First-principles data

(010) BeSnAsP surface [Cc] by r2SCAN -> ionization potential 5.2 eV
ZrSe₂S [P2₁/m] by HSE06 -> calculated band gap 1.3 eV
brownmillerite Sr₂In₂O₅ by r²SCANh -> calculated least direct gap 2.21 eV, density 5.78 g/cm³, energy above competing phases 45 meV/atom
Zr₃N₂ [R3̄c] by phonons alone in r²SCAN, at 300 K -> mean free path of electrons at 300 K in r2SCAN, with any correction for spin-orbit coupling 5.1 nm, phonon-limited resistivity at 300 K 44.72 μΩ cm
Sc2Hf2N3 [C2/m] by Eliashberg theory (on r²SCAN's linear response, with PBEsol's spin-orbit correction) -> Sommerfeld coefficient γ in r2SCAN, with any correction for spin-orbit coupling 5.92 mJ/(mol K²), superconducting temperature by anisotropic Eliashberg theory in r2SCAN, with any correction for spin-orbit coupling 0.0 K, electron-phonon coupling λ 0.30, superconducting temperature by isotropic Eliashberg theory 0.0 K, product of λ and the phonons' mean square energy in r2SCAN, with any correction for spin-orbit coupling 531 meV², logarithmic mean energy of the phonons that couple in r2SCAN, with any correction for spin-orbit coupling 32.4 meV
AcSiSe₃ [P2₁/c] by r²SCAN+D4 -> volume 27 Å³ per atom
ScAl₂B₆ [P6/mmm] by r2SCAN -> density 3.39 g/cm³, energy above competing phases 35 meV/atom, cohesive energy 5.72 eV/atom, states at Fermi level 0.16 per eV per atom
VNiSi [Pnma] by r2SCAN -> transmittance of daylight through a film 10 nm thick 21.8 %, plasmonic quality −ε1/ε2 at 555 nm 0.00, reflectance at 555 nm 51 %, contrast of the reflectance between polarisations at 555 nm 15 points